Computed values

formula; space group; system; theory; remark; result
B3 AlAs; -; hydrogen–vacancy complex (H_i–V_Al), ground-state configuration in each charge state; hybrid DFT (HSE06); not checked against measurements; "lowest principal value of the force dipole tensor at defect charge q = -2, Fermi level at the top of the valence band (positive when it dilates the crystal) -3.7 eV; intermediate principal value of the elastic dipole tensor (positive = expansive) for charge state -2, Fermi level at the VBM -1.6 eV; largest principal value of the elastic dipole tensor in charge state -2 with the Fermi level at the VBM (positive for lattice expansion) -1.6 eV"
orthorhombic antipolar HfO2 (space group No. 61, Pbca) containing strontium on 6.25% of its cation sites and charge-balancing oxygen vacancies on 3.12% of its O sites; -; polar-phase (111) in-plane lattice, ε∥ = +2%, this phase in its lowest-energy epitaxial orientation, single quasirandom Hf30Sr2O62 supercell; r2SCAN+rVV10; -; "average QTAIM atomic charge of Sr 1.61 e; average QTAIM atomic charge of Hf 2.72 e; average QTAIM atomic charge of O -1.37 e"
HfZrO4; Pc; nitrogen–gallium complex (N_O–Ga_Hf), ordered phase of the alloy, minimum-energy defect configuration at each q; hybrid DFT (HSE06); "its two charges lie on unlike sites or axes; not checked against measurements"; "(+/2-) charge transition level above the VBM 2.37 eV; pressure coefficient of the (+1/-2) transition level relative to the valence band maximum -2 meV/GPa; pressure coefficient of the depth of the (+1/-2) charge transition level below the conduction band edge 13 meV/GPa"
Ga_Si in CoSi2(110) (Co/Si-terminated, site depth 3.8 Å); -; -; RPBE on rescaled rev-vdW-DF2 geometries; the same calculation in rev-vdW-DF2 missed its lab check on pure metals; energy change on replacing one silicon atom with gallium drawn from gaseous GaH3 less 3/2 H2, the removed atom going to solid silicon -0.53 eV
bare Pnma-NiSi(010) (shortest cell edge along b); -; N atom (bonded to 2 H and C, and to Si of the surface) of intact adsorbed tBuNH2, adsorbed at a surface density of 0.89 × 10¹⁴ per cm²; r2SCAN ΔSCF on r2SCAN+rVV10 geometries; "not checked against measurements; the thin slab distorts; the surface is metastable, as it has a lower form"; "core-level N 1s binding-energy shift (relative to N bonded to 2 H and C in gaseous tBuNH2, after adding the adsorbate-free surface's work function) 0.80 eV; initial-state part of the N 1s shift (relative to N bonded to 2 H and C in gaseous tBuNH2, after adding the adsorbate-free surface's work function) 3.79 eV; final-state (screening) part of the N 1s shift (relative to N bonded to 2 H and C in gaseous tBuNH2, after adding the adsorbate-free surface's work function) -2.99 eV"
isolated slab with 8 metal-atom layers built from bulk P42/nmc ZrO2 in the (112) orientation; -; indices w.r.t. 3.6×3.6×5.2 Å cell, O swapped for 2 F on both sides, 2× per side per 37 Å²; PBEsol on r2SCAN+rVV10 geometries; "not checked against measurements; the bare film is only metastable; it may have no barrier to the lower form; only metastable"; E(products) − E(reactants) per O replaced by 2 F when the clean slab reacts with HF and liberates H2O -2.426 eV
diamond cubic Si; Fd-3m; chlorine–germanium complex (Cl_i–Ge_Si), spin magnetic moments of 0 and 1 μB in charge states +1 and 0, respectively; DD-r2SCAN; "the pair isn't bound at some charges; such values missed their lab check"; "relaxation energy in charge state +1, from the equilibrium geometry of charge state 0 0.15 eV; Huang–Rhys factor on the q = +1 potential energy surface, starting from the q = 0 structure 6.0; ħω_eff, charge state q = +1, along the +1/0 configuration coordinate 25 meV; ħω_eff, charge state q = 0, along the +1/0 configuration coordinate 13 meV; emission FWHM at 0 K for hole capture in charge state 0 0.18 eV"
aqueous cleavage of the Si-O bond of Si-OH at a corner of the cage Si4O6, whose other corners bear H (a cluster model of SiO2) by OH⁻; -; associative pathway, 3 additional explicit waters, etchant concentration 1 mol/L; PBE0-D3(BJ)/SMD//B3LYP-D4; this method missed its lab check; G_rel of the product complex (25 °C, reference: infinitely separated reactants) -34.8 kJ/mol
α-cristobalite SiO2(101) with 4.9 single silanols per nm²; -; band of the scissor of CH2 bonded to C and Mo (one mode per cell) at the reacting site after the step O-MoCl4* + BEt3 → O-MoEtCl3* + BEt2Cl (earlier: MoCl5 binds at O-H and loses Cl as HCl), 1.6 nm² cell; r2SCAN+rVV10; "not checked against measurements; the product may have lower forms"; absolute IR intensity A per cell (E-field perpendicular to the surface) 3.5 km/mol
aqueous SiF3-OSiH3 + HF reaction (Si–O cleavage, SiO2 cluster model); -; with 1 more explicit water and 1 M etchant, adduct-forming associative path; B3LYP-D4/C-PCM; this method missed its lab check; Gibbs free energy increase at 25 °C between the two points that define the ωB97M-V barrier 71.6 kJ/mol
the reaction MoBr4* → MoBr3* + Br* on Si-terminated Mo3Si(110) precovered with 8.9 Si per nm²; -; 1.35 nm² cell; r2SCAN+rVV10//rev-vdW-DF2; "the same calculation in rev-vdW-DF2 missed its lab check on clean surfaces' barriers; the saddle has no imaginary mode on a rigid slab"; Ea,app (from the gas-phase reactant) -2.58 eV
gaseous Cu(acac)(py)⁺; -; doublet, cation of: (acetylacetonato)(pyridine)copper; ωB97X-D3(BJ); -; "shortest Cu–O bond length (central atom to ligand) 1.809 Å; longest Cu–O distance from the central atom to a ligand 1.876 Å; internuclear separation R(Cu–N) 1.937 Å; θ_min(N–Cu–O) 101 deg; maximum N–Cu–O valence angle 160 deg; O–Cu–O angle 99 deg"
the reactant complex of the gas-phase protolysis TaFI4 + HF → TaF2I3 + HI; -; singlet; ωB97X-D3(BJ); -; "entropy change from the isolated reactants at 298 K and 1 bar -120.7 J/(mol K); Σq_Hirshfeld (atoms of reactant 1) -0.10 e"
monoclinic HfO2; P21/c; Sc on Hf's site next to a vacancy of O, on the O site with 4 Hf neighbours at a mean 2.20 Å, net spin 1 μB at charge 0 and 0 μB at charge -1, in a metastable form at charge 0; DD-r2SCAN; "the host also self-traps holes; such values missed their lab check"; "vertical emission energy for radiative hole capture at charge state -1 3.50 eV; vertical optical transition energy for hole ionization at q = 0 5.51 eV"
Hf_Si near the interface of amorphous SiO2 capped with orthorhombic Hf0.5Zr0.5O2(100); -; 1.2 Å into the amorphous SiO2 from interface 2, at a site bonded to 4 O, Fermi level at the VBM of orthorhombic Hf0.5Zr0.5O2, against hcp Hf and Si; HISS; "one site in one model; a hybrid's energy for a metal is a doubtful reference; not checked against measurements"; formation energy of the defect with charge q = 0 -1.72 eV
Be and Ti co-doped wurtzite AlN (4.17% and 4.17% of cation sites, respectively); -; no applied stress, one quasirandom Al44Be2Ti2N48 supercell, single-domain homogeneous reversal by way of the h-BN-type structure; r2SCAN+rVV10; -; "volume per cation at the transition state 19.50 Å³; c/a ratio at the transition state 1.296; theoretical E_gap (at the transition state) 2.09 eV"